Calculated properties

Sr2ZrGeO6 [Amm2] was studied in PBEsol, where its atomic volume equals 12.8 Å3/atom. Ga4In3P7 [No. 160] was studied in GFN1-xTB (tight binding), where its G_Hill equals 32.95 GPa, its VRH Young's modulus equals 85.57 GPa, its C11 equals 116.7 GPa, its C12 equals 46.87 GPa, its C13 equals 43.23 GPa and its C33 equals 137.6 GPa. Mo3NbS8 [No. 25] ((010) biaxial strain, ε = +1.2%) was studied in r²SCAN+D3(BJ), where its longest center-to-vertex distance in the S coordination polyhedron equals 2.459 Å and its relative change in the (010) interplanar spacing equals -0.401 %. Within PET-OMat-S (machine-learned potential), SnSiO4 [C2] (-2% uniaxial strain along [100]) is found to have an E_strained − E_unstrained of 0.819 meV/atom and a σ (uniaxial, tension positive) of -0.700 GPa. H3Ru [No. 167] was studied in PBEsol, where its net magnetic moment μ equals 0.00 Bohr magnetons per atom. Within PBE, Ca2IP [No. 166] (+1.2% uniaxial deformation along [11-20]) is found to have a lowest optical phonon frequency at Γ (imaginary shown as negative) of 59.26 cm⁻¹, a direction-averaged optical dielectric constant of 5.908 and an orientationally averaged refractive index in the long-wavelength limit of 2.431. Cl4Sn [No. 13] was studied in r²SCAN+D3(BJ), where its calculated electronic band gap equals 2.92 eV. Within PBEsol, Cl3LiTl [No. 225] is found to have an atomic volume of 32.3 Å3/atom. A two-dimensional (2D) nanosheet of SnTe4Zr was studied in r2SCAN, where its calculated electronic band gap equals 0.00 eV. Within r2SCAN, WO3 [P4/nmm] is found to have a calculated lowest direct band-gap energy E_dir of 0.938 eV. In experiments on WO3 (P21/c), the smallest direct gap is 3.5 eV (direct optical gap, photoelectrochemical). K4O5Te [No. 2] was studied in SevenNet-0 (machine-learned potential), where its lowest optical phonon frequency at Γ (imaginary shown as negative) equals 23.17 cm⁻¹. beta-NaS (under an applied pressure of 4 GPa) was studied in PBE, where its εs equals 6.9. Within PBE0@PBE, ordered AlIn0.5Ga0.5O3 [No. 164] (under uniaxial strain of +2.25% in the [0001] direction, other dimensions fixed) is found to have a calculated electronic band gap of 5.16 eV. Within PBEsol, LaScSe3 [No. 156] is found to have an atomic volume of 25.4 Å3/atom. HfNi6Al [P4/mmm] was studied in MACE-MPA-0 (machine-learned potential) (remark: without LO-TO splitting), where its highest phonon wavenumber at q = 0 (without LO–TO splitting) equals 288 cm⁻¹. PdPtNi2 [P2/m] (on the lattice of CoPtNi2) was studied in LDA (VWN), where its D(E) averaged from about 0.2 eV below to about 0.2 eV above EF equals 1.590 states/eV per atom, its mean Fermi speed equals 2.645 10⁵ m/s, its spin polarization near the Fermi level equals -61.62 % and its largest on-site spin moment equals 0.765 μB. Within mBJ, Al2As3Ga4P3 [No. 8] (+2% uniaxial deformation along [010]) is found to have a calculated lowest direct band-gap energy E_dir of 1.692 eV. Within PBE, Fe3Ga2Y [No. 191] is found to have a net magnetic moment μ of 0.87 Bohr magnetons per atom. Within PBE+D3(BJ), ordered W0.75Mo0.25SSe [No. 156] (-1.2% uniaxial deformation along [1-100]) is found to have an orientationally averaged effective hole mass (harmonic average) of 0.864 m0, an E_strained − E_unstrained of 1.882 meV/atom and a σ (uniaxial, tension positive) of -2.637 GPa. Within LDA, InLi5N2Te [No. 123] (remark: without LO-TO splitting) is found to have a highest phonon wavenumber at q = 0 (without LO–TO splitting) of 794 cm⁻¹. Within PBE0@PBE, GaAl2B3N6 [Cm] (-0.75% uniaxial strain along [010]) is found to have a calculated electronic band gap of 3.51 eV. Within PBEsol, FI2NiV [No. 12] is found to have an E_f of -0.68 eV atom⁻¹. InGaP2 [Cm] (at 1 GPa) was studied in PBEsol, where its atomic volume equals 22.3 Å3/atom. ordered SrZr0.5Ti0.5O3 [No. 38] was studied in r2SCAN, where its atomic volume equals 13.3 Å3/atom.